Calculated properties

With DFT (r2SCAN), we obtain for a Ga atom (bonded to 4 O; 2.92 Å from the defect) at an O vacancy holding two H (charge 0; as two H on metals; the missing O was bonded to 3 Ga; nearest metals Ga at 1.7 Å, Ga at 1.9 Å, Ga at 2.0 Å, Ga at 3.2 Å and Zn at 3.2 Å) in amorphous gallium zinc oxide with an atomic Ga:Zn ratio of 5:1 (remark: such values missed their lab check; a learned potential made the glass; includes a lasting rearrangement of the glass) a ⁷¹Ga QCC (C_Q) of 26.7 MHz and an asymmetry parameter of the nuclear quadrupole interaction of 0.47. With r2SCAN with HSE06 band edges + a polaron self-interaction correction, we obtain for B on Sc's site in ScAl7N8 in Cm (an ordered alloy) (remark: such peaks were too low in GaN) a photoluminescence peak energy for radiative recombination of a conduction-band electron with the defect in charge state +1 of 3.02 eV. With PBEsol ΔSCF on HSE06 geometries, we obtain for an added Al atom (bonded to 5 O at 1.80 to 2.05 Å; 3.1 Å into the amorphous In2O3 from the interface) at Al on In's site with added H (charge +1; 3.5 Å into the amorphous In2O3 from the interface) in a stack of all-amorphous HfO2-on-In2O3 stack (remark: atoms' shifts narrowly missed their lab check; one small model of the interface; includes a wider rearrangement of the stack) an Al 2p core-level binding energy referenced to the a-In2O3 VBM (calibrated against one experimental line) of 72.56 eV. With harmonic transition-state theory on rev-vdW-DF2, we obtain for the surface reaction HCOOH_ads → CHOH_ads + O_ads on Rh(111) with 3.0 × 10¹⁴ cm⁻² of preadsorbed PF3 (slab area 1.01 × 10⁻¹⁴ cm² per cell) (remark: this method missed its lab check on clean surfaces' barriers; the barrier may be too high, as the path starts above the reactants' lowest state) a log10 of the forward rate constant in s⁻¹ at 200 °C of 1.4, a log10 of the forward rate constant in s⁻¹ at 300 °C of 3.3 and a log10 of the forward rate constant in s⁻¹ at 400 °C of 4.6. With detailed balance with unit sticking on r2SCAN+rVV10//rev-vdW-DF2, we obtain for Al(Me-amd)(CH3)2 adsorbed on the (0001) surface of Ru (Me-amd: N,N'-dimethylacetamidinate) (remark: the same calculation in rev-vdW-DF2 missed its lab check on binding energies; a bond is so stretched that an adsorbate may be little more than its pieces; some starts fell apart, so it may be short-lived) a log10(k_d/s⁻¹) for desorption at 400 °C of -2.1. Calculations on the recoil ejection of S from the surface of S-modified Cu(110) (11.2 S nm⁻² added to the bare surface) (outermost surface S, 4-fold coordinated to Cu, one run after a 6.542 eV kick straight out along the normal, lateral cell area 0.72 nm², 0 K) with r2SCAN molecular dynamics yield a strongest attractive force pulling the sulfur atom back towards the surface of 3.24 eV/Å, an upward shift of the sulfur atom where the force is largest of 1.06 Å, a polar emission angle as the S comes clear of the surface of 7 deg, an in-plane kinetic energy of S on leaving the surface of 0.01 eV, an E_kin of the slab at the instant the ejected S clears the surface of 0.29 eV and a maximum substrate atom displacement at the moment of S escape of 0.53 Å. With PBEsol ΔSCF on r2SCAN+rVV10 geometries, we obtain for a C atom (in a molecule with no bond to the surface; bonded to H and 2 C; one of 5 alike) of intact adsorbed SiPh(OMe)3 on silylated SiO2 (α-cristobalite, (101) face) with 2.4 –OSi(CH₃)₃ and 2.4 residual OH per nm² (adsorption density 0.61 nm⁻²) (remark: its lab check passed, but had no case like this; one of several forms of this termination) an E_B(C 1s) (adsorbate-free surface E_vac = 0, calibrated to one experimental line) of 290.03 eV. Calculations on the aqueous cleavage of the Si-Si bond of Si(SiH3)(OH)2-SiH3 (a cluster model of silicon) by HF (2 further explicit waters, etchant at 1 mol/L, associative path) with DLPNO-CCSD(T)/CBS//B3LYP-D4 plus ωB97M-V/SMD solvation (remark: this method missed its lab check) yield a Gibbs free energy barrier at 25 °C (largest rise from the reactants or any preceding minimum) of 92.5 kJ mol⁻¹ and a log10 of the Eyring rate constant per bond (s⁻¹) at 25 °C and 1 M etchant of -3.4. Calculations on an O atom (bonded to 3 In; 2.67 Å from the defect) at an O vacancy with one H 2.1 Å away (charge -1; as H on metal; the missing O was bonded to 3 In and 1 Zn; the metals nearest to the vacant site are In at 1.6 Å, In at 1.8 Å, Zn at 2.4 Å, In at 2.8 Å and In at 3.5 Å) in non-crystalline In–Ga–Zn oxide with [In]:[Ga]:[Zn] = 10:1:1 with DFT (r2SCAN) (remark: such values missed their lab check; a learned potential made the glass; it may ionize in a larger cell; metals trap two of the electrons, and in HSE06 such forms are almost never as stable as charge +1) yield a ¹⁷O quadrupole coupling C_Q (eQV_zz/h) of 4.81 MHz and an asymmetry parameter of the nuclear quadrupole interaction of 0.62. With optB86b-vdW on r2SCAN geometries, we obtain for indium impurity atoms dissolved in ScAl in Pm-3m (chemical potentials bounded by the elemental phases or spontaneous vacancy formation, competing compounds not considered) (remark: the same calculation in r2SCAN missed its lab check; this route is in doubt) an equilibrium activation energy for diffusion by the Sc vacancy mechanism, relative to its most stable site (Sc-rich limit) of 4.52 eV, an equilibrium activation energy for diffusion by the Al vacancy mechanism, relative to its most stable site (Sc-rich limit) of 2.91 eV, an equilibrium activation energy for diffusion by the Sc vacancy mechanism, relative to its most stable site (Al-rich limit) of 1.66 eV and an equilibrium activation energy for diffusion by the Al vacancy mechanism, relative to its most stable site (Al-rich limit) of 3.86 eV. Calculations on O out-diffusion at Al-terminated NiAl(100) (1.5 O/nm², most stable site at 2.15–4.3 Å depth → most stable site at depth ≤ 2.15 Å) with r2SCAN+rVV10 + harmonic transition-state theory on rescaled rev-vdW-DF2 geometries and vibrations (remark: not checked against measurements) yield a log₁₀(k/s⁻¹) at 200 °C of 12.2, a log₁₀(k/s⁻¹) at 300 °C of 12.3 and a log₁₀(k/s⁻¹) at 400 °C of 12.5. With RPBE//r2SCAN+rVV10, we obtain for the reaction SiH2Cl* → SiH2* + Cl* (further dissociation; following SiH2Cl2 → SiH2Cl* + Cl*; the grafted Si is bonded to one Al of the surface) on Al(111) clean surface (slab model with a 1.10 nm² lateral cell) (remark: not checked against measurements) a reaction energy, E(products) − E(reactants) of 0.23 eV. Calculations on an O atom (bonded to 2 In, 1 Ga and 1 Zn; 3.11 Å from the defect) at interstitial H (charge +1; as a hydroxyl; nearest metals Ga at 2.7 Å, Ga at 2.7 Å, In at 2.8 Å, In at 2.8 Å and In at 3.0 Å) in non-crystalline In–Ga–Zn oxide with [In]:[Ga]:[Zn] = 4:1:1 with DFT (r2SCAN) (remark: not checked against measurements; a learned potential made the glass; without the cell's charged background, about 0.2 eV higher per unit of positive charge; with the core hole its sign may differ) yield an initial-state contribution to the O 1s binding energy shift from the average over O atoms in the defect-free film of 0.34 eV and a change in the atom's initial-state O 1s binding energy on introducing the defect of 0.04 eV. With DFT (r2SCAN), we obtain for C on S's site next to N on S's site in 2H-MoS2 in P63/mmc (2H polytype, at the measured lattice, charge -1, C3v symmetry, atom: the defect's N, with 1 C and 3 Mo as neighbours) a largest wavenumber from the one-atom partial Hessian (rest of the lattice frozen) of 620 cm^-1, an Einstein-oscillator wavenumber ν̃_E for one atom vibrating along its second-stiffest axis in an otherwise rigid lattice of 618 cm^-1 and a ν̃_E (softest axis, all other atoms fixed) of 549 cm^-1. With DFT (r2SCAN), we obtain for an O atom (bonded to 2 Ga and 1 Zn; 2.75 Å from the defect) at an O vacancy holding two H (charge 0; as two H on metals; the missing O was bonded to 4 Zn; nearest metals Zn at 1.6 Å, Zn at 1.8 Å, Zn at 2.3 Å, Zn at 2.6 Å and Zn at 3.4 Å) in amorphous gallium zinc oxide with an atomic Ga:Zn ratio of 1:2 (remark: not checked against measurements; a learned potential made the glass; with the core hole its sign may differ) an initial-state contribution to the O 1s binding energy shift from the average over O atoms in the defect-free film of -0.16 eV and a change in the atom's initial-state O 1s binding energy on introducing the defect of -0.19 eV. With RPBE on r2SCAN geometries, we obtain for cadmium impurity atoms dissolved in pentatitanium trisilicide in P63/mcm (chemical potentials bounded by the elemental phases or spontaneous vacancy formation, competing compounds not considered) (remark: the same calculation in r2SCAN missed its lab check; this route is in doubt) an equilibrium activation energy for diffusion by the Ti vacancy mechanism, relative to its most stable site (Ti-rich limit) of 5.94 eV and an equilibrium activation energy for diffusion by the Ti vacancy mechanism, relative to its most stable site (Si-rich limit) of 3.77 eV. With optB86b-vdW on r2SCAN geometries, we obtain for the point defect Re_Hf in hafnium carbide in Fm-3m (chemical potentials bounded by the elemental phases or spontaneous vacancy formation, competing compounds not considered) (remark: not checked against measurements) a Re impurity formation energy in the Hf-rich limit, referenced to bulk Re of 2.45 eV and a Re impurity formation energy in the C-rich limit, referenced to bulk Re of 1.03 eV. Calculations on an In atom (with a share of the trapped electrons; neighbours O at 2.11, 2.14, 2.23 and 2.51 Å; nearest metal Zn at 2.83 Å; 1.56 Å from the defect) at an O vacancy with one H 3.3 Å away (charge -1; as H on metal; the missing O was bonded to 2 In and 2 Zn; the metals nearest to the vacant site are In at 1.6 Å, Zn at 1.8 Å, Zn at 2.0 Å, Zn at 2.3 Å and Zn at 3.6 Å) in non-crystalline In–Ga–Zn oxide with [In]:[Ga]:[Zn] = 5:1:6 with HSE06 ΔSCF on r2SCAN geometries (remark: not checked against measurements; a learned potential made the glass; it may ionize in a larger cell; metals trap two of the electrons, and in HSE06 such forms are almost never as stable as charge +1; without the cell's charged background, about 0.2 eV higher per unit of positive charge) yield an In 3d BE shift vs. mean In BE of the defect-free film of -0.40 eV. Calculations on Lu on Hf's site next to Nb on Hf's site in monoclinic HfO2 in P21/c (in its lowest form at each charge) with HSEsol (remark: the supercell may bias an open shell's anisotropy; not checked against measurements) yield a minimum principal component of the elastic dipole tensor, charge state +1, Fermi level at the valence band maximum (positive for expansion) of -0.7 eV, an elastic dipole P_mid (intermediate eigenvalue, positive for outward expansion of the crystal), charge +1, E_F = VBM of 0.6 eV and a largest elastic dipole eigenvalue at charge +1, Fermi energy at the valence-band maximum (positive if the lattice expands) of 2.5 eV. Calculations on an In atom (bonded to 5 O; 2.69 Å from the defect) at interstitial H (charge +1; as a hydroxyl; nearest metals In at 2.6 Å, In at 2.7 Å, In at 2.8 Å, Zn at 3.0 Å and In at 3.1 Å) in amorphous indium zinc oxide with an atomic In:Zn ratio of 1:1 with LAK on r2SCAN geometries (remark: such values missed their lab check, which had only other elements; a learned potential made the glass) yield a nuclear quadrupole interaction constant C_Q(¹¹⁵In) of -211 MHz. With rev-vdW-DF2 on r2SCAN+rVV10 geometries, we obtain for the reaction Si-O + HBr → Si-Br + H-O of one molecule with one Si-O bond in fluorinated silica glass (SiOF) at 7 at.% F (simulated as Si36F8O68) (one bond chosen as representative, 1.62 Å long, coordination 4 O at the attacked Si and 2 Si at the leaving O, angle at that O 150°) (remark: the same calculation in r2SCAN+rVV10 missed its lab check on reaction energies; the glass is a bond-switching model) an overall reaction energy from the free gas molecule and guest-free glass to the product (negative if downhill) of 1.04 eV. With transition-state theory on r2SCAN+rVV10, we obtain for the reaction Si-O + H2 → Si-H + H-O of one molecule with one Si-O bond in amorphous SiOₓ with x = 1.5 (modelled as Si44O66) (at one 1.66 Å bond picked for a low transition state, with the attacked Si bonded to 2 O and 2 Si, and the leaving O to 2 Si at an angle of 147° to the bond) (remark: not checked against measurements; the glass is a bond-switching model; may be several orders of magnitude too high; no tunnelling or back reaction) an intrinsic rate constant at 25 °C with the molecule in place at the bond (log10 of the value in s⁻¹) of -22.5 and a log10 of the reaction rate per bond in s⁻¹ at 25 °C, in equilibrium with the gas at 1 bar of -24.6. With DFT (r2SCAN), we obtain for N on Si's site near the interface of pseudomorphic Si0.75Ge0.25 on Si(001) (0.3 Å into the Si0.75Ge0.25 from interface 1, at a site bonded to 1 Ge + 3 Si) (remark: one site in one model; the same calculation in HSE06 missed its lab check) a defect transition level (0/-1) above E_V of Si0.75Ge0.25 of 0.34 eV. With DFT (r2SCAN), we obtain for gallium on the aluminum site near the interface of a-Al2O3 on a-InGaZn4O7 (5-coordinated site (all O) in amorphous Al2O3, 1.8 Å away from interface 2) (remark: one site in one model; shallow levels aren't counted) a stable charge state across the a-InGaZn4O7 band gap of 0.00 e.